Simulation summary

With ωB97X-D3(BJ), we obtain for gaseous Mg(OH)(OMe)⁺ (doublet, cation of: hydroxo(methoxo)magnesium) a shortest distance from the central magnesium atom to a ligand oxygen atom of 1.718 Å, a longest Mg(center)–O(ligand) distance of 1.962 Å and an O–Mg–O angle of 178 deg.
Calculations on MgO (Fm-3m) (in shear on (111) along [1-10], other stresses relaxed) with DFT (r2SCAN) (remark: past the first instability in r2SCAN) yield a shortest interatomic distance d(Mg–O) at the highest stress for pairs that were neighbours before straining of 1.96 Å and a length of the longest original Mg–O bond at the stress maximum of 2.46 Å.